DFT results

Within HSE06 on r2SCAN geometries, the O atom (of those within 4 Å) whose 1s level changes most at interstitial H (charge -1) in non-crystalline InGaZnO4 (remark: such values missed their lab check; a learned potential made the glass; some sites aren't minima in HSE06; some sites include a lasting rearrangement of the glass; most sites probably have a lower form) is found to have an absolute value of C_Q(¹⁷O), averaged over 66 sites of 3.77 MHz, a 66-site minimum of the magnitude of C_Q = eQV_zz/h for O-17 of 1.21 MHz, a max abs(C_Q) of ¹⁷O over 66 sites of 6.31 MHz, a 1σ spread in the magnitude of C_Q(¹⁷O) across 66 sites of 1.40 MHz and an average magnitude of C_Q = e²qQ/h for ¹⁷O over the 4 sites with a bonding environment of 2 Ga and 1 Zn of 5.25 MHz.
the reaction Al(acac)I* → Al(acac)* + I* on Al/Cu-terminated θ-CuAl2(101) (acac: acetylacetonate) was studied in RPBE//rev-vdW-DF2 (remark: the top lies below the separated reactants or products), where its intrinsic activation energy of the surface step, from the adsorbed reactant equals -0.31 eV.
A substitutional rhodium impurity at the zinc site (Rh_Zn) in ZnO (charge 0, spin 3/2, about C3v symmetry, nucleus: Rh with 4 O at 2.11 to 2.14 Å, part of the defect and with the most spin) was studied in DD-PBE0 on HSE06 geometries (remark: transition-metal guests' couplings missed their lab check; the orbital term is left out, and may be large), where its Fermi contact hyperfine coupling of ¹⁰³Rh equals 58.3 MHz and its anisotropic ¹⁰³Rh hyperfine constant b (A∥ = a + 2b) equals 0.89 MHz.
the gas-phase conversion of MoO2(OH)Br to MoO2(OH)2 via protonolysis by H2O with release of HBr was studied in ωB97X-D3(BJ), where its internuclear separation of the reacting Mo–Br bond in the first reactant equals 2.40 angstrom, its Mayer bond index for the Mo-Br bond that reacts in the first reactant equals 0.99, its Hirshfeld atomic charge on molybdenum in reactant 1 equals 0.93 e, its length of the reacting H–O bond in the second reactant equals 0.96 angstrom and its Mayer bond order of the reacting H-O bond in the second reactant equals 1.00.
Within HSE06 on r2SCAN geometries, an O atom (bonded to 4 In; 2.94 Å from the defect) at an O vacancy with one H 3.1 Å away (charge -1; as H on metal; the missing O was bonded to 4 In; the metals nearest to the vacant site are In at 1.7 Å, In at 1.9 Å, In at 2.2 Å, In at 3.1 Å and In at 3.7 Å) in amorphous In-Ga-Zn oxide (In:Ga:Zn = 10:1:1) (remark: such values missed their lab check; a learned potential made the glass; it may ionize in a larger cell; metals trap two of the electrons, and in HSE06 such forms are almost never as stable as charge +1) is found to have a ¹⁷O quadrupolar coupling constant C_Q of -2.94 MHz.
Within HSE06, a substitutional strontium impurity at the cadmium site (Sr_Cd) in wurtzite CdSe (remark: a further charge may be stable) is found to have a single stable charge state of the dopant of 0.00 e.
An O atom (in C2H7O2Si; bonded to C and Si; accepting an H bond from O) of the adsorbed product of the step O-SiMe(OMe)2* + H2O → O-SiMe(OH)(OMe)* + MeOH (earlier: SiMe(OMe)3 binds at O-H and loses OMe as MeOH) on amorphous SiO2 with 4.1 OH per nm² (coverage 0.69 per nm²) was studied in HSE06 ΔSCF on r2SCAN+rVV10 geometries (remark: not checked against measurements; one small patch, and a learned potential made the glass; the surface is metastable, as it has a lower form; the product may have lower forms), where its core-level O 1s binding-energy shift (relative to O bonded to C and Si in gaseous SiMe(OMe)3) equals 0.39 eV.
magnesium cluster (n = 6) on a bare GaAs(110) substrate (lowest form found, unreacted with the surface) was studied in r2SCAN+rVV10 (remark: this method missed its lab check; a larger cell may hold a lower, longer shape; the flat form isn't level), where its reaction energy for dissociation into adsorbed fragments of 4 and 2 atoms equals 0.92 eV.